When Mn3Ca2O8 in C2/m, No. 12 is calculated with r²SCAN+U+rVV10, the density is 4.17 g/cm³ and the energy above competing phases is -34 meV/atom.
We ran r2SCAN on Pd3B in Pnma and found that its net magnetic moment is 0.00 μB per atom.
We ran r2SCAN on the (001) surface plane of SnBaO2 in C2/c, No. 15 and found that its surface energy is 0.21 J/m².
We ran r2SCAN on the (130) surface plane of Sn2PdCa in Cmcm, No. 63 and found that its surface energy is 0.65 J/m².